Calculated properties

amorphous WO3 with 4.1 OH per nm² (a model of tungsten's native oxide) versus methylated amorphous SiO2 (a model of SiOCH), with 2.8 Si-CH3 and 1.4 OH per nm², initial uptake of bis(ethylcyclopentadienyl)ruthenium with no inhibitor, precursor at 10 Pa / transition-state theory on HSE06-D3(BJ)//r²SCAN+rVV10 (no better than guessing on published processes) (remark: r2SCAN+rVV10 missed its lab check on sticking probabilities; first steps on ideal surfaces, not a film's selectivity; one patch of a glass that a learned potential made; the slab may have a lower form; this approach missed its lab check on selectivity; uptake on SiOCH may be too high; uptake on oxidised W may be too low) / log10 of the uptake rate on oxidised W over that on SiOCH (250 °C) 10.9 / log10 of the uptake rate on oxidised W over that on SiOCH (350 °C) 9.3